Computed values

Compound & Symmetry & Method & Remark & ε$_{s}$ \\
\hline
Na$_{2}$Sb$_{2}$STe$_{2}$Se & P1 & r²SCAN & doubtful & 22.9 \\